Calculated properties

Ti2GaAl6 (space group C2/m) | DFT (r2SCAN) | small-sphere absorption in water over the 400–700 nm range 10 μm²/μm³ | small-sphere absorption in water over the 700–1350 nm range 3.4 μm²/μm³
CrTa<sub>2</sub>O<sub>5</sub>N (space group Pc, no. 7) | r²SCAN+U | energy above hull (E<sub>hull</sub>) 48 meV per atom | ρ<sub>calc</sub> 8.32 g/cm³ | formation energy with SOC -2.608 eV per atom
Ag3TeS4 (space group I-42m) | r²SCAN+rVV10 | avg. Im ε<sub>inter</sub> for λ from 800 to 2500 nm 4.4
Rb<sub>2</sub>GaF<sub>5</sub> (space group P4/mmm, no. 123) | DFT (r2SCAN) | F 2p orbital occupancy per atom 5.7 | F 2p-band center vs. VBM (occupied states) -1.13 eV
Na2MnSiO4 (space group Pc) | r²SCAN+U | mean local plus induced spin moment per Mn atom 5 Bohr magnetons
Ca<sub>2</sub>CoSn<sub>8</sub> (space group P4/mmm, no. 123) | DFT (r2SCAN) | absolute value of the nuclear quadrupole coupling constant of cobalt 1.78 MHz | position of the highest-frequency peak in the cobalt NQR spectrum 0.381 MHz
Li<sub>2</sub>MnS<sub>2</sub> (space group Ibam, no. 72) | DFT (r2SCAN) | Mn 3d orbital occupancy per atom 5.4 | Mn 3d-band center vs. VBM (occupied states) -2.43 eV | S 3p orbital occupancy per atom 5.2 | S 3p-band center vs. VBM (occupied states) -2.65 eV
YCo<sub>4</sub>Sn<sub>2</sub>Ge<sub>4</sub> (space group I-42m, no. 121) | DFT (r2SCAN) | zz component of the Sn electric-field-gradient tensor in its principal axis system 26.1 ×10²¹ V/m² | tin electric field gradient (EFG) asymmetry parameter 0.00 | zz component of the Ge electric-field-gradient tensor in its principal axis system -15.6 ×10²¹ V/m² | germanium electric field gradient (EFG) asymmetry parameter 0.27 | absolute value of the nuclear quadrupole coupling constant of germanium 74.1 MHz | position of the highest-frequency peak in the germanium NQR spectrum 12.3 MHz